Simulation summary

Pnma GeS(100) on Pbcn AlTaO4(010), fit 2 / r2SCAN+rVV10 / work of separation 0.468 J m-2 / shortest interatomic distance across the interface 2.07 Å / dipole potential step across the interface 0.186 eV